Calculated properties

HISS run on V_O close to the interface in SiO2/Si(001) model 2, 1.4 Å into the amorphous SiO2 from interface 1, total charge +1, reaction: Si-H-Si → Si-Si + H on a nearby anion (remark: one path at one site in one model; not checked against measurements) finished: forward barrier = 2.19 eV, reverse barrier = 1.70 eV, reaction energy (final less initial state) = 0.49 eV
HSE run on silicon dangling bond back-bonded to three oxygen atoms near the interface of SiO2 with Si0.75Ge0.25(001) coherently strained to Si, 3.6 Å into the amorphous SiO2 from interface 2, total charge 0, reaction: Si-H → bare Si + H on a nearby anion (remark: one path at one site in one model; this method missed its lab check) finished: forward barrier = 3.75 eV, reverse barrier = 1.29 eV, reaction energy (final less initial state) = 2.46 eV
RPBE run on regular Si-N bond near the interface of nitrided SiO2 on 4H-SiC(11-20), 0.8 Å into the 4H-SiC from interface 1, total charge 0, reaction: among the atoms of Si-N + HF, a step that breaks F-H and forms Si-F and N-H (remark: one path at one site in one model; a more direct path may be much lower; not checked against measurements) finished: forward barrier = 1.63 eV, reverse barrier = 0.96 eV
HSE run on a regular Zn-O bond near the interface of amorphous HfO2 on amorphous InGaZn4O7, 0.2 Å into the amorphous HfO2 from interface 1, total charge 0, reaction: Zn-O + H2 → Zn-H + H-O (remark: one path at one site in one model; an end point may not be fully relaxed; the reactants have a lower arrangement; not checked against measurements) finished: forward barrier = 0.24 eV, reaction energy (final less initial state) = -0.82 eV
HISS run on regular O atom near the interface of amorphous SiO2 on β-Ga2O3(-201), 0.4 Å into the amorphous SiO2 from interface 2, total charge +1, reaction: O-H → H on another O, sought towards the channel's middle (remark: one path at one site in one model; not checked against measurements) finished: forward barrier = 0.73 eV, reverse barrier = 0.30 eV, reaction energy (final less initial state) = 0.43 eV
r²SCAN run on a Ga dangling bond (backed by three N) near the interface of SiO2 on the polar faces of GaN, 0.7 Å into the GaN from interface 1, the Ga face, (0001), of GaN against SiO2, total charge +1, reaction: Ga-H + H on an anion → bare Ga + H2 (remark: one path at one site in one model; not checked against measurements) finished: forward barrier = 0.33 eV, reverse barrier = 0.13 eV, reaction energy (final less initial state) = 0.20 eV
r²SCAN run on a-HfO2/a-SiO2 interface with a nearby oxygen vacancy, 1.2 Å into the amorphous HfO2 from interface 1, total charge 0, reaction: the O vacancy + H2 → 2 H on its cations (remark: one path at one site in one model; the H2 is bound to the site; not checked against measurements) finished: forward barrier = 0.09 eV, reverse barrier = 1.91 eV, reaction energy (final less initial state) = -1.81 eV
LC-ωPBE run on Si dangling bond with two Si and one O back bonds near the Si(001)/Al2O3 interface, 0.6 Å into the Si from interface 2, the lower (001) face of Si against Al2O3, total charge 0, reaction: Si• + H2 → Si-H + H (remark: one path at one site in one model; the released atom ends up bonded, not free; the same calculation in HSE06 missed its lab check) finished: forward barrier = 0.93 eV
r2SCAN+rVV10 run on Si dangling bond back-bonded to two Si and one O near the interface of the HfO2/SiO2/Si(001) stack, 0.5 Å into the Si from interface 4, the lower (001) face of Si against SiO2, total charge 0, reaction: among the atoms of Si-H + HF, a step that breaks Si-H, O-H and Hf-F and forms Si-F, Hf-H and H-H (remark: one path at one site in one model; a more direct path may be much lower; the start differs between HSE06 and r2SCAN; not checked against measurements) finished: forward barrier = 1.66 eV
HSE run on single oxygen vacancy near the interface between (100)-oriented orthorhombic Hf0.5Zr0.5O2 and the amorphous SiO2 beneath it, 1.8 Å into the orthorhombic Hf0.5Zr0.5O2 from interface 1, total charge +1, reaction: H in the O vacancy → the vacancy + H on a nearby anion (remark: one path at one site in one model; not checked against measurements) finished: forward barrier = 3.01 eV, reverse barrier = 0.34 eV, reaction energy (final less initial state) = 2.67 eV
HISS run on N(Si)2 dangling-bond defect near the Si(001)/Si3N4 interface, 1.6 Å into the amorphous Si3N4 from interface 2, total charge 0, reaction: N-H → bare N + H in a nearby bond (remark: one path at one site in one model; not checked against measurements) finished: forward barrier = 3.52 eV
HISS run on N dangling bond bonded to two Si, close to the interface of Si3N4 on polar GaN faces, 1.8 Å into the amorphous Si3N4 from interface 2, the N face, (000-1), of GaN against Si3N4, total charge 0, reaction: N-H → bare N + H on a nearby anion (remark: one path at one site in one model; not checked against measurements) finished: forward barrier = 1.49 eV, reverse barrier = 1.39 eV, reaction energy (final less initial state) = 0.10 eV
HSE run on a-SiO2/a-InGaZnO4 interface with a nearby oxygen vacancy, 3.1 Å into the amorphous InGaZnO4 from interface 2, total charge +2, reaction: H in the O vacancy + H on a nearby anion → the vacancy + H2 (remark: one path at one site in one model; the H2 is bound to the site; the reactants have a lower arrangement; not checked against measurements) finished: forward barrier = 1.10 eV
RPBE run on a regular Al-O bond near the interface of amorphous Al2O3 on amorphous InGaZnO4, 0.3 Å into the amorphous InGaZnO4 from interface 1, total charge 0, reaction: among the atoms of Al-O + HF, a step that breaks In-O, In-O, In-O, In-O, In-O, O-Al and O-H and forms In-F, In-O, In-O, In-O, In-O, O-Al and O-H (remark: one path at one site in one model; a more direct path may be much lower; may include a change elsewhere in the stack; not checked against measurements) finished: forward barrier = 1.64 eV, reverse barrier = 1.39 eV
r2SCAN+rVV10 run on an O dangling bond (backed by two Hf) near the interface of amorphous HfO2 on monolayer WSe2, 1.2 Å into the amorphous HfO2 from interface 2, total charge 0, reaction: O-H → bare O + H on a nearby anion (remark: one path at one site in one model; not checked against measurements) finished: forward barrier = 0.41 eV, reverse barrier = 0.20 eV, reaction energy (final less initial state) = 0.22 eV
HISS run on a-Al2O3/a-InGaZn4O7 interface with a nearby oxygen vacancy, 6.7 Å into the amorphous InGaZn4O7 from interface 2, total charge 0, reaction: the O vacancy + H2 → 2 H on its cations (remark: one path at one site in one model; not checked against measurements) finished: forward barrier = 0.91 eV
HSE run on regular O atom near the a-HfO2/a-InGaZnO4 interface, 1.8 Å into the amorphous HfO2 from interface 2, total charge +1, reaction: O-H → H on another O, sought towards the channel's middle (remark: one path at one site in one model; not checked against measurements) finished: forward barrier = 0.85 eV
r²SCAN run on Si dangling bond back-bonded to two N and one O near the Si2N2O/Si(001) interface, 3.5 Å into the amorphous Si2N2O from interface 1, total charge 0, reaction: Si-H + H2O → Si-OH + H2 (remark: one path at one site in one model; not checked against measurements) finished: forward barrier = 1.64 eV, reverse barrier = 1.76 eV, reaction energy (final less initial state) = -0.12 eV
LC-ωPBE run on Ge dangling bond backed by two Ge atoms and one Si atom near the interface of SiO2 on Si0.25Ge0.75(001) at its own lattice constant, 0.5 Å into the Si0.25Ge0.75 from interface 2, total charge 0, reaction: Ge• + H2 → Ge-H + H (remark: one path at one site in one model; the released atom ends up bonded, not free; more than one step, with one saddle converged; the same calculation in HSE06 missed its lab check) finished: forward barrier = 1.30 eV
RPBE run on near-interface Si dangling-bond defect (two Ge neighbors, one O neighbor) in HfO2/SiO2/strained Si0.75Ge0.25(001) (lattice-matched in plane to Si), 0.4 Å into the Si0.75Ge0.25 from interface 4, the lower (001) face of Si0.75Ge0.25 against SiO2, total charge 0, reaction: Si• + H2O → Si-OH + H (remark: one path at one site in one model; the released atom ends up bonded, not free; not checked against measurements) finished: forward barrier = 1.69 eV
HSE run on oxygen vacancy close to the interface between amorphous Al2O3 and (-201) β-Ga2O3, 6.0 Å into the β-Ga2O3 from interface 1, total charge 0, reaction: the O vacancy + H2 → 2 H on its cations (remark: one path at one site in one model; the H2 is bound to the site; the start is hardly a minimum; not checked against measurements) finished: forward barrier = 0.01 eV, reaction energy (final less initial state) = -1.82 eV
r²SCAN run on N dangling bond (back-bonded to two Ga and one Al) near the Al2O3/Al0.25Ga0.75N(0001) interface, 1.1 Å into the Al0.25Ga0.75N from interface 2, the N face, (000-1), of Al0.25Ga0.75N against Al2O3, total charge +1, reaction: among the atoms of N-H + H on an anion, a step that breaks N-H and O-H and forms N-H and O-H (remark: one path at one site in one model; a more direct path may be much lower; more than one step, with one saddle converged; not checked against measurements) finished: forward barrier = 0.72 eV, reverse barrier = 0.72 eV
r2SCAN+rVV10 run on V_O near the amorphous-Al2O3/ZnO(11-20) interface, 0.5 Å into the ZnO from interface 1, total charge 0, reaction: the O vacancy + H2 → 2 H on its cations (remark: one path at one site in one model; the H2 is bound to the site; not checked against measurements) finished: forward barrier = 0.71 eV, reverse barrier = 1.39 eV, reaction energy (final less initial state) = -0.68 eV
r²SCAN run on an As dangling bond (backed by two Ga) near the interface of Al2O3 on As-terminated GaAs(001), 0.7 Å into the GaAs from interface 1, the upper As-terminated (001) face of GaAs against Al2O3, total charge 0, reaction: among the atoms of As• + H2O, a step that breaks O-H and forms As-H and Al-O (remark: one path at one site in one model; a more direct path may be much lower; the reactants have a lower arrangement; not checked against measurements) finished: forward barrier = 0.36 eV
HSE run on a-HfO2/a-InGa3Zn2O8 interface with a nearby oxygen vacancy, 2.0 Å into the amorphous HfO2 from interface 2, total charge +1, reaction: H in the O vacancy → the vacancy + H on a nearby anion (remark: one path at one site in one model; may include a change elsewhere in the stack; not checked against measurements) finished: forward barrier = 2.35 eV
HSE run on Si dangling bond back-bonded to two N and one O near the Si4O5N2/Si(001) interface, 1.9 Å into the amorphous Si4O5N2 from interface 1, total charge 0, reaction: Si-H + H2O → Si-OH + H2 (remark: one path at one site in one model; not checked against measurements) finished: forward barrier = 1.91 eV, reverse barrier = 2.43 eV, reaction energy (final less initial state) = -0.52 eV
HISS run on regular O atom near the a-Al2O3/a-InGa3Zn2O8 interface, 0.8 Å into the amorphous InGa3Zn2O8 from interface 2, total charge +1, reaction: O-H → H on another O, sought towards the channel's middle (remark: one path at one site in one model; an end point may not be fully relaxed; a higher saddle may be missing; the path dips below its start; the reactants have a lower arrangement; not checked against measurements) finished: forward barrier = 0.20 eV
r2SCAN+rVV10 run on near-interface Si dangling bond backed by three N, Si3N4 on the polar faces of Al0.25Ga0.75N, 1.0 Å into the amorphous Si3N4 from interface 2, the N face, (000-1), of Al0.25Ga0.75N against Si3N4, total charge 0, reaction: Si• + HF → Si-F + H (remark: one path at one site in one model; the released atom ends up bonded, not free; the start was held apart, and is no minimum; a doubtful saddle; no saddle lies above both ends; not checked against measurements) finished: forward barrier = 0.00 eV
HISS run on an O vacancy near the interface of amorphous Al2O3 on amorphous In3GaZn2O8, 1.3 Å into the amorphous Al2O3 from interface 1, total charge +1, reaction: H in the O vacancy → the vacancy + H on a nearby anion (remark: one path at one site in one model; an end point may not be fully relaxed; the reactants have a lower arrangement; not checked against measurements) finished: forward barrier = 1.66 eV, reaction energy (final less initial state) = 0.49 eV
r2SCAN+rVV10 run on regular Al-O bond near the interface of Al2O3 on GaN(0001), 1.6 Å into the amorphous Al2O3 from interface 1, the Ga face, (0001), of GaN against Al2O3, total charge 0, reaction: among the atoms of Al-O + H2, a step that breaks Ga-O, O-Al and H-H and forms Ga-H and O-H (remark: one path at one site in one model; a more direct path may be much lower; not checked against measurements) finished: forward barrier = 0.88 eV, reverse barrier = 0.38 eV
r²SCAN run on a Si dangling bond (backed by one Ge, one O and one Si) near the interface of SiO2 on Si0.5Ge0.5(001) strained to Si, 0.7 Å into the Si0.5Ge0.5 from interface 2, total charge 0, reaction: Si• + H2O → Si-OH + H (remark: one path at one site in one model; the released atom ends up bonded, not free; not checked against measurements) finished: forward barrier = 0.11 eV